Within HSE, thallium indium diselenide (space group Fd-3m, no. 227) is found to have a theoretical energy gap of 0.80 eV. Measurements on TlInSe2 (I4/mcm) find a band gap of 1.1 eV.

Within r²SCAN, Ta2Sc5B12 (space group Immm, no. 71) is found to have a theoretical energy gap of 0.00 eV.

ordered Cs0.5K0.5I (space group P4/nmm, no. 129) was studied in HSE, where its theoretical energy gap equals 4.88 eV.

Within r²SCAN, Ru2Sr2O7 (space group Cmc2_1, no. 36) is found to have a theoretical energy gap of 0.83 eV.

vanadium dioxide chloride (space group Pnma, no. 62) was studied in HSE, where its theoretical energy gap equals 3.38 eV.

Within HSE, Sr2Ir2O7 (space group Fd-3m) is found to have a theoretical energy gap of 0.00 eV.

BiLa3S6 (space group R-3, no. 148) was studied in HSE, where its theoretical energy gap equals 3.07 eV.

Within r²SCAN+rVV10, Bi2O4F (space group C2/c, no. 15) is found to have a theoretical energy gap of 0.00 eV.